Computed values

Formula; Space group; Theory; Remark; Energy relative to the composition-weighted average of CdHg3S3Se and CdMg3S3Se in their Amm2 forms [meV per atom]
HgMg2CdS3Se; Amm2, orthorhombic; WC; doubtful: it includes the strain energy of another functional's geometry; 8.449